Calculated properties

crystal  space group  system  functional  result
Lu3TaO7  C2221  -  DFT (PBEsol)  orientationally averaged effective hole mass (harmonic average) 1.728 m_0
LiPt6Pd  P4/mmm  -1% [001] uniaxial strain  PW91  calculated E_gap 0.0 eV